First-principles data

| Crystal | Symmetry | Case | experiment | Theory | Remark | Surface energy [J/m²] |
|---|---|---|---|---|---|---|
| (110) TaRu₅Si₄ surface | P4/mmm | film thickness 6.2 Å | - | r2SCAN+D3(BJ)-ATM+SOC | doubtful: it includes the strain energy of another functional's geometry | 2.3 |
| PdNiAuIn2 | P3m1 | (11-20) surface, 4.3 Å film | - | MACE-MPA-0 (machine-learned potential) | - | 0.8 |
| Au4Cu4Ge | I4/mmm | (001) surface, 3.8 Å film | - | HISS | doubtful: it includes the strain energy of another functional's geometry | 1.1 |
| (111) L12 TaRh₃ surface | Pm3̄m | film thickness 13.3 Å | - | PET-MAD-S 1.6 (machine-learned potential) | - | 2.6 |
| (101) VRu₃Ge₂ surface | P4/mmm | film thickness 5.7 Å | - | r²SCAN | - | 2.1 |
| KHgS | C2/m | (001) surface, 7.1 Å film | - | PBEsol | - | 0.2 |
| (010) VCoGe surface | Pnma | film thickness 3.6 Å | - | CHGNet 0.3.0 (machine-learned potential) | - | 1.2 |
| (101̄0) D019 Ni₃In surface | - | film thickness 4.6 Å | - | PBEsol | - | 1.5 |
| (101) ZrTa₂Al₄ surface | I4/mmm | film thickness 4.2 Å | - | PBEsol | - | 2.0 |
| (111) Ir₃Rh surface | Pm3̄m | film thickness 4.4 Å | - | HSE06 | doubtful: it includes the strain energy of another functional's geometry | 2.6 |
| zinc-blende InP | F-43m | (110) surface, 14.5 Å film | surface energy 0.86 J/m² (single crystal, (110) face, indentation bend fracture) | PBEsol | - | 0.7 |
| (0001) Ca₃InN₃ surface | P6₃/m | film thickness 7.5 Å | - | PET-MAD-S 1.6 (machine-learned potential) | - | 0.6 |
| (010) ordered AlAs₀.₅Sb₀.₅ surface | R3̄m | film thickness 7.6 Å | - | r²SCAN | - | 0.6 |
| (100) Ra₂MgF₆ surface | I4/mmm | film thickness 4.1 Å | - | SOGGA | doubtful: it includes the strain energy of another functional's geometry | 0.4 |
| Ni6GeTe2 | I4mm | (100) surface, 7.4 Å film | - | HSEsol | doubtful: it includes the strain energy of another functional's geometry | 1.3 |
| (100) Rb₂CaCl₂I₂ surface | I4/mmm | film thickness 5.3 Å | - | PET-MAD-S 1.6 (machine-learned potential) | - | 0.2 |
| (110) FrInO₂ surface | I4̄2d | film thickness 15.7 Å | - | PET-MAD-S 1.6 (machine-learned potential) | - | 0.7 |
| (110) NbPt₂ surface | Immm | film thickness 9.1 Å | - | r²SCAN | - | 2.0 |
| (100) LaRh₂B₂N surface | I4/mmm | film thickness 3.9 Å | - | r2SCAN+rVV10 | - | 2.2 |
| (112̄0) BaAgZn₂ surface | R3m | film thickness 11.2 Å | - | r²SCAN | - | 0.7 |
| (101̄0) MgYAu₂ surface | P6₃/mmc | film thickness 4.0 Å | - | r²SCAN | - | 1.4 |
| (010) Cd₂ZnSe₃ surface | Imm2 | film thickness 12.6 Å | - | PET-OMAD-S (machine-learned potential) | - | 0.3 |
| (001) FeCo₄Ni₇ surface | P1̄ | film thickness 12.0 Å | - | HSE06 | doubtful: it includes the strain energy of another functional's geometry | 1.6 |
| (101̄0) Mg₂HfPt₃ surface | P3̄m1 | film thickness 11.8 Å | - | SevenNet-l3i5 (machine-learned potential) | - | 1.2 |
| (001) Ti₅NbRu₆ surface | Immm | film thickness 19.5 Å | - | r2SCAN-L | doubtful: it includes the strain energy of another functional's geometry | 2.5 |
| (110) Y₅RuCu₄ surface | P4/mmm | film thickness 4.8 Å | - | r²SCAN | - | 1.2 |
| Pb3CdSSe3 | Cm | (010) surface, 8.4 Å film | - | LDA | doubtful: it includes the strain energy of another functional's geometry | 0.4 |
| Ta2NbMo5 | I4/mmm | (100) surface, 4.5 Å film | - | HSE06 | doubtful: it includes the strain energy of another functional's geometry | 3.1 |
| (110) FeRh₂In surface | Fm3̄m | film thickness 8.7 Å | - | MACE-MPA-0 (machine-learned potential) | - | 1.4 |
| (010) M-type gadolinium tantalate surface | - | film thickness 16.5 Å | - | r²SCAN | - | 1.4 |
| Sc6ZnTe2 | P-62m | (10-10) surface, 20.0 Å film | - | LDA | doubtful: it includes the strain energy of another functional's geometry | 1.1 |
| (010) ordered Zr₀.₆Ti₀.₄N surface | Immm | film thickness 6.7 Å | - | r²SCAN | - | 1.5 |